{"compound": "monoclinic ordered Cd0.375Zn0.625S0.625Se0.375", "space_group": "Cm", "system": "neutral Cu at an interstitial site (Cu_i), 32-atom simulation cell, with respect to the elemental phases", "method": "r²SCAN", "ΔEf [eV]": 2.62}
{"compound": "triclinic AgHgF6", "space_group": "P-1", "system": "neutral F monovacancy (VF) (site 2 of 3), 32-atom simulation cell, with respect to the elemental phases", "method": "r²SCAN", "remark": "doubtful: it includes the strain energy of another functional's geometry", "ΔEf [eV]": 1.00}
{"compound": "monoclinic PbSnSSe", "space_group": "Pm", "system": "neutral S monovacancy (VS) (next to 1 Pb and 2 Sn), 32-atom simulation cell, with respect to the elemental phases", "method": "DFT-LDA", "remark": "doubtful: it includes the strain energy of another functional's geometry", "ΔEf [eV]": 2.43}
{"compound": "orthorhombic HfAgZn14", "space_group": "Amm2", "system": "neutral Ag antisite on the Zn site (AgZn) (next to 11 Zn), 32-atom simulation cell, with respect to the elemental phases", "method": "GGA-PBEsol", "ΔEf [eV]": -0.13}
{"compound": "Zr6FeAl2", "space_group": "P-62m", "system": "neutral Al vacancy, 27-atom cell, from the pure elements", "method": "SevenNet-0 (machine-learned potential)", "ΔEf [eV]": 1.87}
{"compound": "BaPtCu", "space_group": "P-6m2", "system": "neutral B interstitial, 24-atom cell, from the pure elements", "method": "optB88-vdW", "remark": "doubtful: it includes the strain energy of another functional's geometry", "ΔEf [eV]": 1.57}
{"compound": "monoclinic ordered Sn0.4Ge0.6S0.4Se0.6", "space_group": "Cm", "system": "neutral Sn monovacancy (VSn) (next to 2 S and 4 Se), 50-atom simulation cell, with respect to the elemental phases", "method": "N12", "remark": "doubtful: it includes the strain energy of another functional's geometry", "ΔEf [eV]": 0.22}
{"compound": "rhombohedral RbTlC2O6", "space_group": "R-3", "system": "neutral Tl interstitial (Tl_i), 30-atom simulation cell, with respect to the elemental phases", "method": "GGA-PBEsol", "ΔEf [eV]": 1.25}
{"compound": "tetragonal ordered W0.75Mo0.25", "space_group": "I4/mmm", "system": "neutral W monovacancy (VW) (site 1 of 3), W-rich case, periodic cell with 32 atoms", "method": "r2SCAN+SOC", "ΔEf [eV]": 3.61}
{"compound": "rhombohedral Cd2Zn5S7", "space_group": "R3m", "system": "neutral Cd monovacancy (VCd) (site 1 of 2), 42-atom simulation cell, with respect to the elemental phases", "method": "GGA-PBEsol", "ΔEf [eV]": 3.45}
{"compound": "orthorhombic ordered Sc0.25Ga0.25Al0.5N", "space_group": "Cmmm", "system": "neutral Al antisite on the Ga site (AlGa), 32-atom simulation cell, with respect to the elemental phases", "method": "GGA-PBEsol", "ΔEf [eV]": -2.53}
{"compound": "tetragonal La2Ir4InAs3", "space_group": "P-4m2", "system": "neutral As interstitial (As_i), 30-atom simulation cell, with respect to the elemental phases", "method": "GGA-PBEsol", "ΔEf [eV]": 1.18}
{"compound": "trigonal InGa5Sb6", "space_group": "P3m1", "system": "neutral In antisite on the Ga site (InGa) (site 1 of 5), 48-atom simulation cell, with respect to the elemental phases", "method": "GGA-PBEsol", "ΔEf [eV]": 0.17}
{"compound": "Hf4ZnAlN2", "space_group": "P-6m2", "system": "neutral N vacancy, 32-atom cell, from the pure elements", "method": "GGA-PBEsol", "ΔEf [eV]": 4.69}
{"compound": "tetragonal Ti5GaSb2", "space_group": "I4/mcm", "system": "neutral Ga antisite on the Ti site (GaTi) (6-fold site), 32-atom simulation cell, with respect to the elemental phases", "method": "GGA-PBEsol", "ΔEf [eV]": 1.33}
{"compound": "hexagonal TaCo6Al", "space_group": "P-6m2", "system": "neutral Al antisite on the Co site (AlCo) (site 2 of 2), 24-atom simulation cell, with respect to the elemental phases", "method": "HSE", "remark": "doubtful: it includes the strain energy of another functional's geometry", "ΔEf [eV]": -0.16}